Simulation summary

r2SCAN+rVV10 gives a zb-Al0.75Sc0.25N supercell whose cation sublattice is 2.08% silicon and whose anion sublattice is 2.08% carbon (stress-free, one quasi-random Al35Sc12SiCN47 cell) a mean Bader charge of Al of 2.48 e, a mean Bader charge of Sc of 1.87 e, a mean Bader charge of Si of 3.05 e, a mean Bader charge of N of -2.33 e and a mean Bader charge of C of -2.99 e.